Simulation summary

titanite-type CaO5Si2 (C2/c) / vdW-DF3-opt2 / bulk modulus K 170 GPa; vs measured: bulk modulus 178.2 GPa (titanite A2/a, isothermal, A2/a phase stable above about 0.2 GPa, K' fixed at 4, high-pressure X-ray diffraction)
Ni31Si12 (P321) / PBE / elastic stiffness constant C33 295 GPa / elastic stiffness constant C44 59.8 GPa / elastic stiffness constant C66 68.8 GPa